Simulation summary

formula & system & theory & remark & IAO partial charge of Pt [e] & intrinsic atomic orbital charge on the acetylacetonate ligand [e] & q_IAO(H2O ligand) [e] & intrinsic atomic orbital (IAO) charge of the hydroxo ligand [e] & max q_IAO(H) [e] \\
\hline
[Pt(C5H7O2)(OH)(H2O)] (solvent: water) & square planar, singlet, ligand bound by 2 carbonyl O; ligand, in any protonation state: acetylacetonate & ωB97M-V/SMD//B3LYP-D4 with no outer waters & a structure keeps a stray imaginary mode & 0.88 & -0.44 & 0.20 & -0.64 & 0.449 \\